Compound; Space group; System; Method; Result
tetragonal BaZrN2; P4/nmm; -; DFT-r2SCAN; average volume per atom 18.3 Å3/atom
MnGa2S2Se2; P1; neutral S interstitial, 35-atom cell; vdW-DF2; "calculated widest band gap in the vicinity of the Fermi level 0.466 eV; calculated energy of the lowest unoccupied state relative to the highest occupied state 0.466 eV"
tetragonal MgY2Rh; P4/mmm; -; DFT-PBEsol; electronic density of states near the Fermi level (within about 0.4 eV) 0.792 states/eV per atom
trigonal AuSb4Te7; P-3m1; Bi_Sb defect (site 2 of 2), 1 in 12; r2SCAN+rVV10; substitution energy E_sub -0.31 eV